## C-doped Σ7 (321)[-111] symmetric tilt grain boundary in fcc Cu, substituting on the most compressed Cu site, one solute atom per 0.96 nm²
r2SCAN results
remark: this method missed its lab check; the solute relaxes over 1 Å off that site
segregation energy relative to an interstitial site in bulk Cu (negative = favorable segregation): -0.51 eV